Calculated properties

crystal & system & theory & remark & result \\
\hline
non-crystalline In-Ga oxide of metal composition In:Ga = 1:5 & In atom (with a share of the trapped electrons; neighbours O at 2.11, 2.19, 2.24 and 2.30 Å; nearest metal Ga at 2.62 Å; 3.51 Å from the defect) at an O vacancy holding one H (charge -1; as H on metal; the missing O was bonded to 3 Ga; nearest metals Ga at 1.9 Å, Ga at 2.1 Å, Ga at 2.2 Å, Ga at 3.2 Å and Ga at 3.3 Å) & r2SCAN ΔSCF & not checked against measurements; a learned potential made the glass; metals trap two of the electrons, and in HSE06 such forms are almost never as stable as charge +1; without the cell's charged background, about 0.2 eV higher per unit of positive charge & E_B(In 3d) − ⟨E_B(In 3d, defect-free film)⟩ -0.79 eV \\
amorphous In-Ga-Zn-O (In:Ga:Zn = 3:1:1) & In atom (with a share of the trapped electrons; neighbours O at 2.15, 2.17, 2.23, 2.32 and 2.33 Å; nearest metal Ga at 3.03 Å; 1.99 Å from the defect) at an O vacancy with one H 2.2 Å away (charge -1; as H on metal; the missing O was bonded to 4 In; the metals nearest to the vacant site are In at 1.8 Å, In at 2.0 Å, In at 2.4 Å, In at 2.6 Å and In at 3.7 Å) & HSE06 ΔSCF on r2SCAN geometries & not checked against measurements; a learned potential made the glass; it may ionize in a larger cell; metals trap two of the electrons, and in HSE06 such forms are almost never as stable as charge +1; without the cell's charged background, about 0.2 eV higher per unit of positive charge & E_B(In 3d) − ⟨E_B(In 3d, defect-free film)⟩ -0.27 eV \\
amorphous In-Ga-Zn-O (In:Ga:Zn = 2:1:1) & In atom (with a share of the trapped electrons; neighbours O at 2.11, 2.18, 2.24, 2.33 and 2.38 Å; nearest metal Ga at 2.65 Å; 1.95 Å from the defect) at an O vacancy with one H 2.9 Å away (charge -1; as H on metal; the missing O was bonded to 2 In, 1 Ga and 1 Zn; the metals nearest to the vacant site are Ga at 1.6 Å, In at 1.9 Å, Zn at 2.3 Å, In at 2.3 Å and Zn at 3.0 Å) & LAK ΔSCF on r2SCAN geometries & not checked against measurements; a learned potential made the glass; it may ionize in a larger cell; metals trap two of the electrons, and in HSE06 such forms are almost never as stable as charge +1; without the cell's charged background, about 0.2 eV higher per unit of positive charge & E_B(In 3d) − ⟨E_B(In 3d, defect-free film)⟩ -0.70 eV \\
amorphous In-Ga-Zn-O (In:Ga:Zn = 10:1:1) & In atom (with a share of the trapped electrons; neighbours O at 2.09, 2.21, 2.32 and 2.38 Å; nearest metal In at 3.03 Å; 2.85 Å from the defect) at interstitial H (charge -1; as a hydroxyl; nearest metals Zn at 2.5 Å, In at 2.6 Å, In at 2.8 Å, In at 2.9 Å and In at 3.3 Å) & LAK ΔSCF on r2SCAN geometries & not checked against measurements; a learned potential made the glass; it may ionize in a larger cell; metals trap two of the electrons, and in HSE06 such forms are almost never as stable as charge +1; without the cell's charged background, about 0.2 eV higher per unit of positive charge & E_B(In 3d) − ⟨E_B(In 3d, defect-free film)⟩ -0.52 eV \\
amorphous In-Ga oxide (In:Ga = 3:1) & In atom (with a share of the trapped electrons; neighbours O at 2.15, 2.15, 2.20, 2.28 and 2.33 Å; nearest metal In at 2.96 Å; 3.13 Å from the defect) at interstitial H (charge -1; as a hydroxyl; nearest metals Ga at 2.4 Å, In at 2.6 Å, In at 2.7 Å, In at 2.8 Å and In at 2.9 Å) & r2SCAN ΔSCF & not checked against measurements; a learned potential made the glass; metals trap two of the electrons, and in HSE06 such forms are almost never as stable as charge +1; includes a lasting rearrangement of the glass; without the cell's charged background, about 0.2 eV higher per unit of positive charge & E_B(In 3d) − ⟨E_B(In 3d, defect-free film)⟩ -0.50 eV \\
amorphous In-Ga-Zn-O (In:Ga:Zn = 3:2:1) & In atom (with a share of the trapped electrons; neighbours O at 2.15, 2.18 and 2.33 Å; nearest metal In at 3.02 Å; 4.11 Å from the defect) at an O vacancy holding one H (charge -1; as H on metal; the missing O was bonded to 1 In, 1 Ga and 2 Zn; nearest metals Ga at 1.8 Å, Zn at 2.1 Å, In at 2.4 Å, Zn at 2.7 Å and Ga at 3.2 Å) & HSE06 ΔSCF on r2SCAN geometries & not checked against measurements; a learned potential made the glass; it may ionize in a larger cell; metals trap two of the electrons, and in HSE06 such forms are almost never as stable as charge +1; without the cell's charged background, about 0.2 eV higher per unit of positive charge & E_B(In 3d) − ⟨E_B(In 3d, defect-free film)⟩ -0.83 eV \\
non-crystalline In-Ga oxide of metal composition In:Ga = 2:1 & In atom (with a share of the trapped electrons; neighbours O at 2.13, 2.16, 2.23, 2.31 and 2.45 Å; nearest metal Ga at 2.72 Å; 1.86 Å from the defect) at an O vacancy (charge 0; the missing O was bonded to 2 In and 1 Ga; nearest metals Ga at 1.7 Å, In at 1.9 Å, In at 2.4 Å, In at 3.0 Å and Ga at 3.1 Å) & r2SCAN ΔSCF & not checked against measurements; a learned potential made the glass & E_B(In 3d) − ⟨E_B(In 3d, defect-free film)⟩ -0.29 eV \\
amorphous HfO2 on an amorphous In2O3 substrate & In atom (bonded to 4 O at 2.02 to 2.08 Å; 2.1 Å from the defect's centre; 3.7 Å into the amorphous In2O3 from the interface) at an O vacancy with added 2 H (charge +4; 5.2 Å into the amorphous In2O3 from the interface) in a stack & r2SCAN ΔSCF on HSE06 geometries & atoms' shifts narrowly missed their lab check; one small model of the interface; includes a wider rearrangement of the stack; an unsure alignment; the passivant doesn't stay bonded at the defect & In 3d XPS peak shift toward higher binding energy from the average position inside the amorphous In2O3 before the defect is introduced 0.29 eV \\
InGaZnO4 in the amorphous state & In atom (with a share of the trapped electrons; neighbours O at 2.17, 2.18, 2.23 and 2.28 Å; nearest metal In at 2.90 Å; 1.86 Å from the defect) at an O vacancy holding one H (charge -1; as H on metal; the missing O was bonded to 2 In and 1 Zn; nearest metals In at 1.8 Å, In at 1.9 Å, Zn at 2.2 Å, Ga at 2.8 Å and Ga at 3.0 Å) & r2SCAN ΔSCF & not checked against measurements; a learned potential made the glass; the structure isn't a minimum in HSE06; it may ionize in a larger cell; metals trap two of the electrons, and in HSE06 such forms are almost never as stable as charge +1; without the cell's charged background, about 0.2 eV higher per unit of positive charge & E_B(In 3d) − ⟨E_B(In 3d, defect-free film)⟩ -0.41 eV \\
non-crystalline In-Ga oxide of metal composition In:Ga = 1:1 & metal with a share of the trapped electrons at an O vacancy holding one H (charge -1; with two electrons trapped on metals) & HSE06 ΔSCF on r2SCAN geometries & not checked against measurements; a learned potential made the glass; without the cell's charged background, about 0.2 eV higher per unit of positive charge; some sites may ionize in a larger cell; some sites aren't minima in HSE06; some sites include a lasting rearrangement of the glass; most sites are probably less stable than at charge +1 & In 3d CLS (min. of 36 In sites, site BE minus average In BE in the defect-free film) -1.16 eV; In 3d binding energy minus its mean over In atoms in the defect-free film, highest of 36 sites where the atom in question is In 0.21 eV; average In 3d binding energy shift of the 3 In atoms coordinated by 2 O, with respect to the In average in the defect-free film -0.73 eV; average In 3d binding energy shift of the 9 In atoms coordinated by 3 O, with respect to the In average in the defect-free film -0.31 eV; average In 3d binding energy shift of the 13 In atoms coordinated by 4 O, with respect to the In average in the defect-free film -0.57 eV; average In 3d binding energy shift of the 8 In atoms coordinated by 5 O, with respect to the In average in the defect-free film -0.60 eV \\
amorphous In-Ga-Zn-O (In:Ga:Zn = 5:1:6) & In atom (with a share of the trapped electrons; neighbours O at 2.12, 2.15 and 2.20 Å; nearest metal Zn at 2.60 Å; 1.27 Å from the defect) at an O vacancy (charge 0; the missing O was bonded to 1 In and 2 Zn; nearest metals In at 1.3 Å, Zn at 1.7 Å, Zn at 2.7 Å, Zn at 2.8 Å and Zn at 3.2 Å) & r2SCAN ΔSCF & not checked against measurements; a learned potential made the glass; includes a lasting rearrangement of the glass & E_B(In 3d) − ⟨E_B(In 3d, defect-free film)⟩ -0.10 eV \\
amorphous HfO2 on amorphous InGa3Zn2O8 & In atom (bonded to 5 O at 2.04 to 2.34 Å; 2.9 Å from the defect's centre; 3.6 Å into the amorphous InGa3Zn2O8 from the interface) at C on O's site with added H (charge +7; 2.9 Å into the amorphous InGa3Zn2O8 from the interface) in a stack & HSE06 ΔSCF & atoms' shifts narrowly missed their lab check; one small model of the interface; includes a wider rearrangement of the stack; an unsure alignment; atoms move off their sites & In 3d XPS peak shift toward higher binding energy from the average position inside the amorphous InGa3Zn2O8 before the defect is introduced 0.73 eV \\